1. tetragonal LiInBr<sub>2</sub> in P4/mmm: PBE hole mass (harmonic mean over directions) 0.780 m_e
2. monoclinic ordered MoTe<sub>0.5</sub>S<sub>1.5</sub> in Cm, +2% uniaxial strain along [001]: PBE+D3(BJ) hole mass (harmonic mean over directions) 0.879 m_e, energy relative to the unstrained cell 3.971 meV/atom, uniaxial stress, positive in tension 3.459 GPa
3. tetragonal PbZn<sub>4</sub>S<sub>5</sub> in I-4m2: PBE (remark: doubtful) hole mass (harmonic mean over directions) 0.400 m_e
4. monoclinic ordered In<sub>0.25</sub>Ga<sub>0.375</sub>Sc<sub>0.375</sub>N in Pm: LDA hole mass (harmonic mean over directions) 0.802 m_e